Calculated properties

* LiMn₃(HPO₄)₂(PO₄) in C2/c: r²SCAN+U energy of formation -2.28 eV/atom
* Ba₂Sr₃Al₅Sn in P6̄m2: r2SCAN field gradient Vzz (Ba) -2.55 ×10²¹ V/m², field gradient's asymmetry (Ba) 0.00, quadrupole coupling size (Ba) 14.6 MHz, highest NQR line (Ba) 7.28 MHz, field gradient Vzz (Sn) 5.11 ×10²¹ V/m², field gradient's asymmetry (Sn) 0.00
* TaNbNi₂B₂ in Amm2: r2SCAN electrons per atom (filled shells, Ta 5d) 4.0, band centre from the Fermi level (filled shells, Ta 5d) -3.52 eV, electrons per atom (filled shells, Nb 4d) 4.2, band centre from the Fermi level (filled shells, Nb 4d) -3.36 eV, electrons per atom (filled shells, Ni 3d) 8.8, band centre from the Fermi level (filled shells, Ni 3d) -2.03 eV
* YFe₅ in F4̄3m: r2SCAN net moment 2.04 μB/atom